DFT results

Compound	Space group	Functional	Calculated energy gap [eV]
Mn2NH	P-3m1	r2SCAN	0.00
cubic sodium hexafluorophosphate	Fm-3m	r²SCAN+rVV10	8.36